Computed values

Crystal; Space group; System; Functional; Result
tetragonal Fe₃Al (triiron aluminide); I4/mmm; -2% biaxial strain in the (001) plane; EAM (force field); "energy relative to the unstrained cell 6.800 meV/atom; mean in-plane stress, positive in tension -4.344 GPa"
orthorhombic Zn₃PbSSe₃; Pmm2; +1.5% uniaxial strain along [010], other dimensions held; r²SCAN; "energy relative to the unstrained cell 1.131 meV/atom; uniaxial stress, positive in tension 1.009 GPa"
beta-indium monoselenide; P6₃/mmc; +1% biaxial strain in the (0001) plane; rev-vdW-DF2; "energy relative to the unstrained cell 1.298 meV/atom; mean in-plane stress, positive in tension 0.692 GPa"
monoclinic ordered Al₁.₅Ga₀.₅Se₃; Cm; +3% biaxial strain in the (001) plane, other dimensions held; PET-OMAD-S (machine-learned potential); "energy relative to the unstrained cell 9.127 meV/atom; mean in-plane stress, positive in tension 1.725 GPa"